Calculated properties

formula, case, theory, remark, result
a-Si3N4 with 4.3 NH2/nm² and 4.3 NH/nm², "reaction N-H* + APTES → N-Si(OEt)2(C3H8N)* + EtOH (APTES = (3-aminopropyl)triethoxysilane), 1.16 nm² supercell", rev-vdW-DF2//r²SCAN+rVV10, r2SCAN+rVV10 missed its lab check on barriers; a higher saddle may lie on the way; its edge-sharing tetrahedra may be unusually reactive; one patch of a glass that a learned potential made; the slab has a lower form, transition-state energy referenced to the reactants at infinite separation 0.20 eV
a-SiCN:H with 39 at.% H (modeled as Si₃₆N₂₂C₂₈H₅₄), "reaction Si-C + HF → Si-F + H-C of one molecule with one Si-C bond, single typical site: bond length 1.89 Å, Si under attack with 3 N and 1 C neighbors, departing C with 2 H and 2 Si neighbors and angles to the bond of 107°, 110° and 115°", PBE0-D3(BJ) on r²SCAN+rVV10 geometries, "barely checked against measurements; the glass is a bond-switching model; probably about 0.2 eV too low, to judge by coupled cluster on molecules", energy of the activated complex relative to the free gas and the bare glass 1.89 eV; ETS − E(lowest state of the molecule beside the bond) 2.19 eV
PSG with a 1:8 P:Si atomic ratio (modeled as Si32P4O74), "reaction P-O + HF → P-F + H-O of one molecule with one P-O bond, at a representative 1.56 Å P–O bond, attacked P coordinated by 4 O, leaving O by 1 P and 1 Si, P–O–Si angle 143°", PBE0-D3(BJ) on r²SCAN+rVV10 geometries, "barely checked against measurements; the glass is a bond-switching model; other bonds change too; probably about 0.2 eV too low, to judge by coupled cluster on molecules; the highest of 3 saddles; the H passes by way of another atom; a higher saddle may lie on the way", energy of the activated complex relative to the free gas and the bare glass 1.05 eV; ETS − E(lowest state of the molecule beside the bond) 1.58 eV
OH-terminated amorphous HfO2 (6.7 OH nm⁻²), "reaction [C6H6N]* + HfI4 → I* + [C6H6N]HfI3 at a full inhibitor layer of aniline (bound by aniline + OH* → C6H6N* + H2O; 4.2 per nm²), 1.19 nm² supercell", rev-vdW-DF2//r²SCAN+rVV10, "not checked against measurements; from a constrained structure, not a true saddle; one patch of a glass that a learned potential made", transition-state energy referenced to the reactants at infinite separation 1.09 eV; activation barrier relative to the adsorbed state 1.59 eV
silicon-rich hydrogenated amorphous silicon nitride (SiN:H) with 13% H (modelled as Si52N56H16), "reaction Si-N + H2O → Si-OH + H-N of one molecule with one Si-N bond, at one 1.71 Å bond picked as typical, with the attacked Si bonded to 4 N, and the leaving N to 3 Si at angles of 105° and 117° to the bond", rev-vdW-DF2 on r²SCAN+rVV10 geometries, "barely checked against measurements; the glass is a bond-switching model; probably about 0.2 eV too low, to judge by coupled cluster on molecules; the attacked bond doesn't fully break", energy of the activated complex relative to the free gas and the bare glass 1.43 eV; ETS − E(lowest state of the molecule beside the bond) 1.87 eV
amorphous Al2O3 with 7.2 OH per nm², "reaction [C4H12NSi]* + Mo(C6H6)2 → [C4H12NSi]Mo(C6H6)* + C6H6 at a full inhibitor layer of bis(dimethylamino)dimethylsilane (bound by SiMe2(NMe2)2 + H* → SiC4H12N* + C2H7N; 1.8 per nm²), 1.11 nm² cell", HSE06-D3(BJ)//r²SCAN+rVV10, "not checked against measurements; a structure isn't fully relaxed; from a constrained structure, not a true saddle; one patch of a glass that a learned potential made; the slab has a lower form; the true top may be higher", transition-state energy referenced to the reactants at infinite separation 1.97 eV
bare TiN(100), "reaction Ru(tmm)(CO)3 → Ru(tmm)(CO)2* + CO* (Ru(tmm)(CO)3 = tricarbonyl(trimethylenemethane)ruthenium) at a full inhibitor layer of acetylacetone (enol) (bound by Hacac → C5H7O2* + ½ H2; 3.4 per nm²), 1.78 nm² cell", r²SCAN+rVV10, "not checked against measurements; from a constrained structure, not a true saddle", "transition-state energy referenced to the reactants at infinite separation 2.74 eV; ΔE‡ shift of the TS level by the inhibitor (inhibited − uninhibited, best site on each) 3.51 eV"
clean (110) facet of W, "reaction Hf(NEtMe)4 → Hf(NEtMe)3* + NEtMe* (Hf(NEtMe)4 = tetrakis(ethylmethylamido)hafnium) at a full inhibitor layer of butanethiol (bound by BuSH → C4H9* + S* + ½ H2; 2.7 per nm²), 1.48 nm² supercell", r²SCAN+rVV10, "not checked against measurements; the inhibitors move aside, over an unknown barrier", "transition-state energy referenced to the reactants at infinite separation 1.35 eV; activation barrier relative to the adsorbed state 2.45 eV; ΔE‡ shift of the TS level by the inhibitor (inhibited − uninhibited, best site on each) 4.62 eV; reaction energy to the adsorbed products, relative to the separated reactants 0.91 eV"
clean (0001) facet of Ru, "reaction Hf(NMe2)4 → Hf(NMe2)3* + NMe2* (Hf(NMe2)4 = tetrakis(dimethylamido)hafnium) at a full inhibitor layer of butanoic acid (bound by nPrCOOH → C4H7O2* + ½ H2; 6.3 per nm²), 1.57 nm² supercell", r²SCAN+rVV10, "not checked against measurements; a structure isn't fully relaxed; a surface atom is drawn up, over an unknown barrier; from a constrained structure, not a true saddle; the inhibitors move aside, over an unknown barrier", "transition-state energy referenced to the reactants at infinite separation 6.93 eV; activation barrier relative to the adsorbed state 7.50 eV; ΔE‡ shift of the TS level by the inhibitor (inhibited − uninhibited, best site on each) 10.12 eV"
"hydroxylated monoclinic ZrO2(-111), with 4.5 bridging OH per nm²", "reaction [C2H3O2]* + MoCl5 → Cl* + [C2H3O2]MoCl4* at a full inhibitor layer of acetic acid (bound by AcOH + OH* → C2H3O2* + H2O; 4.5 per nm²), 1.33 nm² cell", rev-vdW-DF2//r²SCAN+rVV10, not checked against measurements; an unconfirmed saddle; other bonds change too, transition-state energy referenced to the reactants at infinite separation 0.18 eV; activation barrier relative to the adsorbed state 0.79 eV
Al3O3N (amorphous), "reaction Al-N + H2O → Al-OH + H-N of one molecule with one Al-N bond, arithmetic mean across 2 typical bonds", PBE0-D3(BJ) on r²SCAN+rVV10 geometries, "barely checked against measurements; a learned potential made the glass; probably about 0.2 eV too low, to judge by coupled cluster on molecules; the search is unsure in glasses with a metal; many such bonds gave no path; the molecule may have easier ways to react; at some sites the attacked bond doesn't fully break; at some sites a higher saddle may lie on the way", energy of the activated complex relative to the free gas and the bare glass 1.66 eV
bare Cu(111), "reaction [C4H9S]* + Hf(OtBu)4 → OtBu* + [C4H9S]Hf(OtBu)3* (Hf(OtBu)4 = tetrakis(tert-butoxo)hafnium) at a full inhibitor layer of butanethiol (bound by BuSH → C4H9S* + ½ H2; 6.1 per nm²), less one molecule per cell,, 1.48 nm² cell", r²SCAN+rVV10, "not checked against measurements; a higher saddle may lie on the way; a surface atom is drawn up, over an unknown barrier; an inhibitor lifts off the surface, over an unknown barrier; an unconfirmed saddle", transition-state energy referenced to the reactants at infinite separation 2.39 eV; activation barrier relative to the adsorbed state 3.27 eV